Task: estimate the DFT-PBEsol result for KMoOsO<sub>6</sub> (P-31c) (remark: doubtful).
Answer: formation energy per atom -1.58 eV atom⁻¹

Task: estimate the r2SCAN+SOC result for Ti<sub>2</sub>Nb<sub>2</sub>Cu<sub>3</sub> (P3m1) (remark: doubtful: it includes the strain energy of another functional's geometry).
Answer: formation energy per atom -0.04 eV atom⁻¹

Q: What does PET-OMAD-S (machine-learned potential) give for Ca<sub>2</sub>Ir<sub>4</sub>ZnGe<sub>3</sub> (P-4m2)?
A: The formation energy per atom is -0.58 eV atom⁻¹.

Q: What does r2SCAN+D3(BJ) give for Sc<sub>2</sub>S<sub>2</sub>Se (R-3m)?
A: The formation energy per atom is -2.11 eV atom⁻¹.

Q: What does DFT-PBEsol give for Au<sub>3</sub>Sn (Pmmn)?
A: The formation energy per atom is -0.08 eV atom⁻¹.

Q: What does MACE-MPA-0 (machine-learned potential) give for Sn<sub>2</sub>Sb<sub>2</sub>Te<sub>3</sub>S<sub>2</sub> (Cm)?
A: The formation energy per atom is -0.20 eV atom⁻¹.

Q: What does DFT-PBEsol give for HfZr<sub>5</sub>N<sub>6</sub> (P-62m)?
A: The formation energy per atom is -1.58 eV atom⁻¹.

Task: estimate the PET-OMat-S (machine-learned potential) result for In2NP (P3m1) (P3m1 order with 38% unlike pairs).
Answer: formation energy per atom 0.06 eV atom⁻¹

Q: What does DFT (r2SCAN) give for Cu<sub>3</sub>Sb (Pm-3m)?
A: The formation energy per atom is 0.10 eV atom⁻¹.
Experimentally, Cu3Sb (phase not stated) has a formation enthalpy of -2.5 kcal/mol (298 K).

Task: estimate the hybrid DFT (HSE06) result for Pt<sub>5</sub>Ag<sub>3</sub> (Amm2) (remark: doubtful: it includes the strain energy of another functional's geometry).
Answer: formation energy per atom -0.04 eV atom⁻¹

Q: What does DFT (r2SCAN) give for Sr<sub>2</sub>LaNbO<sub>6</sub> (C2/m)?
A: The formation energy per atom is -3.33 eV atom⁻¹.

Q: What does MACE-MPA-0 (machine-learned potential) give for Mg<sub>7</sub>Li (P-6m2)?
A: The formation energy per atom is -0.01 eV atom⁻¹.

Q: What does PET-MAD-S 1.6 (machine-learned potential) give for RaAgSH (P4/nmm)?
A: The formation energy per atom is -0.86 eV atom⁻¹.

Q: What does r2SCAN+rVV10 give for Hf<sub>2</sub>SnS<sub>4</sub>Se<sub>2</sub> (P3m1)?
A: The formation energy per atom is -1.37 eV atom⁻¹.

Q: What does DFT-PBEsol give for CuZr (R-3m)?
A: The formation energy per atom is 0.18 eV atom⁻¹.

Task: estimate the WC result for CdZn<sub>3</sub>SnO<sub>6</sub> (R3m).
Answer: formation energy per atom -1.40 eV atom⁻¹

Task: estimate the DFT (LDA) result for TlLuTe2 (P63/mmc).
Answer: formation energy per atom -0.93 eV atom⁻¹

Task: estimate the DFT (r2SCAN) result for PbVS<sub>3</sub> (Cmc2<sub>1</sub>) (remark: doubtful: it includes the strain energy of another functional's geometry).
Answer: formation energy per atom -0.79 eV atom⁻¹

Q: What does hybrid DFT (HSE06) give for Cd<sub>2</sub>TeSO<sub>8</sub> (P-4m2)?
A: The formation energy per atom is -1.13 eV atom⁻¹.

Q: What does MACE-MPA-0 (machine-learned potential) give for AgHBr2 (I4/mcm)?
A: The formation energy per atom is -0.35 eV atom⁻¹.

Q: What does optB88-vdW give for HfZr<sub>3</sub>Sb<sub>2</sub>As<sub>2</sub> (P3m1) (remark: doubtful: it includes the strain energy of another functional's geometry)?
A: The formation energy per atom is -0.93 eV atom⁻¹.

Task: estimate the WC result for Ti<sub>4</sub>InAs<sub>3</sub> (P6<sub>3</sub>/mmc) (remark: doubtful: it includes the strain energy of another functional's geometry).
Answer: formation energy per atom -0.71 eV atom⁻¹

Task: estimate the DFT (r2SCAN) result for FeIr4AgGa2 (P4/mmm) (remark: doubtful: it includes the strain energy of another functional's geometry).
Answer: formation energy per atom -0.13 eV atom⁻¹

Q: What does DFT (r2SCAN) give for CsNa<sub>2</sub>AsO<sub>4</sub> (I-42m)?
A: The formation energy per atom is -1.88 eV atom⁻¹.